Calculated properties

monoclinic zinc diarsenide | r²SCAN | shear modulus of elasticity 35 GPa | E-modulus 87 GPa
Nb6V3Ni3C2 (Imm2) | r²SCAN | shear modulus of elasticity 121 GPa | E-modulus 309 GPa